crystal, symmetry, system, functional, remark, result
CsRbH4P2O8, Pm, -, revPBE, doubtful: it includes the strain energy of another functional's geometry, ΔHf -1.7 eV per atom
GeSi3C3Sn, P3m1, "neutral Si vacancy (next to 4 C), 32-atom cell", r2SCAN, -, average outward relaxation of the first-neighbor shell around the defect 0.235 angstrom; largest displacement of a host atom 0.305 angstrom